Simulation summary

The In_Y–Y_In double antisite in In4Pt4Y [P6_3/mmc, #194] (charge: 0) was studied in r2SCAN, where its energy to exchange two nearby atoms equals 1.33 eV.
The B_Si–Si_B double antisite in BNb5Si3 [P6_3/mcm, #193] (charge: 0) was studied in r2SCAN, where its energy to exchange two nearby atoms equals 2.80 eV.